First-principles data

Within DFT (r2SCAN), Ir2ZnGe (space group Fm-3m) is found to have an electronic density of states near the Fermi level (within about 0.2 eV) of 0.373 states/eV per atom, a mean Fermi speed of 3.634 10⁵ m/s, an isotropically averaged Drude plasma energy of 4.464 eV and a bulk resistivity × MFP, directional mean of 18.23 10⁻¹⁶ Ω m².